DFT results

Within DFT (PBEsol), M'-YTaO₄ (-1.5% biaxial strain in the (010) plane, other dimensions held) is found to have a frequency of the lowest Γ-point optical mode (negative values denote imaginary frequencies) of 124.6 cm-1, an average ε∞ of 4.726 and a polarization-averaged long-wavelength refractive index of 2.174.
Within MACE-MPA-0 (machine-learned potential), hexagonal Sr₃ZnGe₃Si₂ (P6̄2m) is found to have a frequency of the lowest Γ-point optical mode (negative values denote imaginary frequencies) of -87.41 cm-1.
Within DFT (PBEsol), MgNb2Ni3 (P4/mmm) (+0.8% biaxial strain in the (001) plane) is found to have a frequency of the lowest Γ-point optical mode (negative values denote imaginary frequencies) of 96.22 cm-1.
Within r2SCAN+D3(BJ), rhombohedral As₄S₃ (R3̄m) (at 1.5 GPa) is found to have a frequency of the lowest Γ-point optical mode (negative values denote imaginary frequencies) of 12.98 cm-1.